Simulation summary

- bare Ru(0001) versus methylated amorphous SiO$_2$ (a model of SiOCH), with 2.8 Si-CH$_3$ and 1.4 OH per nm², initial uptake of bis(2,4-dimethylpentadienyl)ruthenium after the inhibitor bis(dimethylamino)dimethylsilane (100 Pa; a layer with a one-molecule gap in each cell wherever it stays, which leaves SiOCH with none), p$_{precursor}$ = 10 Pa: transition-state theory on optB88-vdW//r2SCAN+rVV10 (no better than guessing on published processes) (remark: r2SCAN+rVV10 missed its lab check on sticking probabilities; first steps on ideal surfaces, not a film's selectivity; one patch of a glass that a learned potential made; the slab may have a lower form; this approach missed its lab check on selectivity; uptake on Ru(0001) may be too high; uptake on SiOCH may be too low) log10 of the uptake selectivity for Ru(0001) over SiOCH (ratio of rates) at 150 °C 7.7, log10 of the uptake selectivity for Ru(0001) over SiOCH (ratio of rates) at 250 °C 6.9, log10 of the uptake selectivity for Ru(0001) over SiOCH (ratio of rates) at 350 °C 5.8